1. LiSr2AgSb2 [No. 187]: MACE-MPA-0 (machine-learned potential) (remark: without LO-TO splitting) highest-frequency Γ mode without LO–TO splitting 318 cm-1
2. Zr2ScAl9 [No. 164]: HSEsol average DOS within approximately ±0.4 eV of the Fermi level 0.296 states/eV per atom
3. NaLiZrF6 [No. 149]: r2SCAN meta-GGA theoretical Eg^dir 7.699 eV
4. ScSb2Se2S2Br [No. 12], uniaxially strained by -2% along [010]: rVV10 (remark: without LO-TO splitting) highest-frequency Γ mode without LO–TO splitting 281 cm-1
5. BaSrAg2Ga2 [No. 164]: HSE06 hybrid DFT average DOS within approximately ±0.2 eV of the Fermi level 0.739 states/eV per atom
6. MnNi5 [No. 65], shear strain of +1.12% between the [100] and [010] directions: HSE06 hybrid DFT average DOS within approximately ±0.2 eV of the Fermi level 0.291 states/eV per atom, spin polarization around the Fermi energy -25.03 %, maximum local spin moment 4.001 μB, strain-induced change in total energy 0.426 meV/atom, tangential stress 1.090 GPa
7. AuGaTe2 [No. 122]: optB88-vdW mean atomic volume 32 Å^3/atom
8. Sc4ZrTi3In4 [No. 12]: HISS (remark: doubtful: the cell isn't fully relaxed) theoretical E_gap 0.0 eV
9. TaRu5Si4 [P4/mmm], +1.5% biaxial strain in the (110) plane: r²SCAN+SOC (remark: doubtful) strain-induced change in total energy 6.798 meV/atom
10. ordered PbGe0.25Sn0.75 [No. 38], -1.6% equibiaxial strain in (010): PET-MAD-S 1.6 (machine-learned potential) mean atomic volume 36 Å^3/atom
11. MgZnPb2Br8 [C2/m]: B1WC theoretical Eg^dir 4.040 eV
12. InHgBi2As2 [No. 6], lattice fixed to that of CdHgBi2As2: AM05 average DOS within approximately ±0.2 eV of the Fermi level 0.445 states/eV per atom
13. Ni2GeO6 [C2/m]: ωB97X theoretical Eg^dir 7.717 eV
14. LaRuZn [No. 187]: LAK (remark: doubtful: it includes the strain energy of another functional's geometry) ΔEf -0.2 eV/atom
15. SiCl3 [No. 148], pressurized to 6 GPa: HSE06+D3 dilatation ΔV/V -29.54 %
16. Rb2AgZrOF5 [I4mm]: DFT (PBEsol) lowest zone-centre optic mode frequency (negative when imaginary) -67.08 cm-1, one-third of the trace of the high-frequency dielectric tensor 2.680, direction-averaged n(0) 1.637, extraordinary minus ordinary refractive index 0.124